{"compound": "rhombohedral LaAlO3", "space_group": "R-3c", "system": "(H_{i} + V_{O}) complex, charge +1, C2 symmetry, local vibrational mode: the 3rd highest of 3", "method": "RPBE at r2SCAN's lattice", "remark": "the H fills the vacancy", "harmonic mode frequency ω (80-site supercell, Brillouin zone sampled at one point) [cm-1]": 927}
{"compound": "beta-Ga2O3", "space_group": "C2/m", "system": "Fe on Ga's site next to interstitial H, charge +1, at a 6-fold site of Ga, Cs symmetry, local vibrational mode: the 2nd highest of 3, a bend or wag of H across its bond to O", "method": "HSE06 at r2SCAN's lattice", "ω_harm [cm-1]": 1419}
{"compound": "otherwise H-covered Si(001)-2×1", "system": "band of the Si-H stretch of SiH bonded to Cl and two Si (one mode per cell) at the reacting site before the step Cl* + H* → HCl(g) (with both atoms from the first of two neighbouring top atoms that aren't dimerised (SiH-Cl and GeH-H); each site atom also has an outer H), 2.4 nm² cell", "method": "rev-vdW-DF2", "harmonic vibrational wavenumber ν̃ [cm-1]": 2086}
{"compound": "InGaZnO4", "space_group": "P2/m", "system": "(N_{O} + N_{O}) complex, Ga and Zn ordered in rows, charge +2, C1 symmetry, local vibrational mode: the only one, mainly a stretch of N-N", "method": "HSE06 at r2SCAN's lattice", "remark": "its lab check passed, but had no case like this; the ground state's spin is unsure", "ω_harm [cm-1]": 1441}
{"compound": "4H-SiC", "system": "(Si_{C} + C_{Si}) complex, 4H polytype, charge 0, Cs symmetry, local vibrational mode: the 2nd highest of 4, mostly of atoms other than the defect's C and Si, in a phonon gap", "method": "RPBE at r2SCAN's lattice", "remark": "its lab check passed, but had no case like this", "ω_harm [cm-1]": 721}
{"compound": "m-HfO2(-111) surface without adsorbates", "system": "band of the C-H stretch of CH3 bonded to N (the 3rd highest in wavenumber of 3 such; one mode per cell) at the reacting site after the step SiMe3(NMe2) → SiMe3* + NMe2*, 1.3 nm² cell", "method": "PBEsol", "remark": "such values missed their lab check in r2SCAN+rVV10; the product may have lower forms", "harmonic vibrational wavenumber ν̃ [cm-1]": 2671}
{"compound": "β-Si3N4", "system": "(Si_{N} + Al_{Si}) complex, charge +2, C1 symmetry, local vibrational mode: the highest of 3, mostly of atoms other than the defect's Al, in a phonon gap", "method": "RPBE at r2SCAN's lattice", "remark": "its lab check passed, but had no case like this", "ω_harm [cm-1]": 807}
{"compound": "hydroxylated α-Al2O3(0001) surface with 15.3 bridging OH groups per nm²", "system": "band of the rock of CH3 bonded to O (6 modes per cell) at the reacting site after the step O-H* + Hf(OMe)4 → O-Hf(OMe)3* + MeOH, 1.4 nm² cell", "method": "rev-vdW-DF2", "remark": "such values missed their lab check in r2SCAN+rVV10; the product may have lower forms", "intensity-weighted average harmonic wavenumber [cm-1]": 1141}
{"compound": "2H-MoS2", "space_group": "P63/mmc", "system": "(H_{i} + N_{S}) complex, 2H polytype, at the measured lattice, charge 0, C3v symmetry, local vibrational mode: the 4th highest of 5, 2-fold degenerate", "method": "r²SCAN", "ω_harm [cm-1]": 533, "harmonic LVM frequency ω after D-for-H substitution at the defect [cm-1]": 494, "harmonic vibrational frequency with the defect's ¹⁴N replaced by ¹⁵N [cm-1]": 519}
{"compound": "alpha-quartz SiO2", "space_group": "P3221", "system": "(Ga_{Si} + C_{Si}) complex, charge -1, C1 symmetry, local vibrational mode: the 2nd highest of 5, in a phonon gap", "method": "RPBE at r2SCAN's lattice", "remark": "its lab check passed, but had no case like this", "ω_harm [cm-1]": 930}
{"compound": "H-terminated Ge(100)-(2×1) (one H per dimer atom)", "system": "band of the rock of CH3 bonded to C (mixed with the rock of CH3 bonded to N; the highest in wavenumber of 4 such; 3 modes per cell) at the reacting site after the step Ge-H* + Hf(NEtMe)4 → Ge-Hf(NEtMe)3* + HNEtMe, 1.3 nm² cell", "method": "rev-vdW-DF2", "remark": "the product may have lower forms", "intensity-weighted average harmonic wavenumber [cm-1]": 1049}
{"compound": "hydrogen-terminated diamond (111) surface with one H on each surface C", "system": "band of the C-H stretch of CH bonded to three C (4 modes per cell) at the reacting site before the step C-H* + SiMe3(NMe2) → C-SiMe3* + HNMe2, 0.9 nm² cell", "method": "rev-vdW-DF2", "intensity-weighted average harmonic wavenumber [cm-1]": 2844}
{"compound": "gaseous SiClI2⁺", "system": "singlet, cation of: chlorodiiodosilyl radical", "method": "ωB97X-D3(BJ)", "vibrational wavenumber in the harmonic approximation (mode 1 out of 6, lowest first) [cm-1]": 92, "vibrational wavenumber in the harmonic approximation (mode 2 out of 6, lowest first) [cm-1]": 134, "vibrational wavenumber in the harmonic approximation (mode 3 out of 6, lowest first) [cm-1]": 193, "vibrational wavenumber in the harmonic approximation (mode 4 out of 6, lowest first) [cm-1]": 271, "vibrational wavenumber in the harmonic approximation (mode 5 out of 6, lowest first) [cm-1]": 558, "vibrational wavenumber in the harmonic approximation (mode 6 out of 6, lowest first) [cm-1]": 690}
{"compound": "hexagonal GaN", "system": "(H_{i} + As_{N}) complex, charge -1, Cs symmetry, local vibrational mode: the highest of 3, mainly a stretch of Ga-H", "method": "RPBE at r2SCAN's lattice", "ω_harm [cm-1]": 1802}
{"compound": "AlN(10-10) passivated with one NH2 group on every outermost Al and one H atom on every outermost N", "system": "band of the antisymmetric N-H stretch of weakly hydrogen-bonded NH2 bonded to Al (3 modes per cell) at the reacting site before the step N-H* + Hf(NEtMe)4 → N-Hf(NEtMe)3* + HNEtMe, 0.9 nm² cell", "method": "r2SCAN+rVV10", "intensity-weighted average harmonic wavenumber [cm-1]": 3555, "harmonic wavenumber ν̃ of the deuterated analogue (D instead of H) [cm-1]": 2613}
{"compound": "gaseous WClBr", "system": "name: bromochlorotungsten", "method": "ωB97X-D3(BJ)", "remark": "a ground state's spin is unsure", "vibrational wavenumber in the harmonic approximation (mode 1 out of 3, lowest first) [cm-1]": 53, "vibrational wavenumber in the harmonic approximation (mode 2 out of 3, lowest first) [cm-1]": 273, "vibrational wavenumber in the harmonic approximation (mode 3 out of 3, lowest first) [cm-1]": 399}